| Crystal | Symmetry | Theory | Remark | Net moment [μB/atom] |
|---|---|---|---|---|
| tetragonal Fe$_{2}$WO$_{6}$ | P4$_{2}$/mnm, tetragonal | r²SCAN | - | 0.00 |
| tetragonal Pr$_{24}$Mg$_{7}$Mo | P4/mmm, tetragonal | PBEsol | 4f moments left out | 0.00 |
| filled skutterudite BaRu$_{4}$Sb$_{12}$ | - | r²SCAN | - | 0.00 |
| CsTbSe4 | P4/nbm | r²SCAN | 4f moments left out | 0.00 |
| triclinic La$_{8}$Ag$_{7}$CuO$_{16}$ | P-1, triclinic | r²SCANh | - | 0.00 |
| monoclinic Pb$_{3}$GeO$_{5}$ | P2$_{1}$, monoclinic | HSE06 | - | 0.00 |
| trigonal CaZn$_{7}$Ge$_{8}$Te$_{8}$O$_{48}$ | P312, trigonal | r²SCANh | - | 0.00 |
| orthorhombic Pt$_{2}$MnSi | Pnma, orthorhombic | r²SCAN | - | 1.07 |
| paramontroseite VO2 | Pnma | HSE06 | - | 0.33 |
| orthorhombic Nb$_{3}$PN | Cmcm, orthorhombic | r²SCAN | - | 0.00 |
| orthorhombic Ca$_{2}$VO$_{4}$ | Pbam, orthorhombic | r²SCAN+U | the magnetic order is undecided | 0.14 |
| MgTi2Si2 | P4/mbm | r²SCAN | - | 0.00 |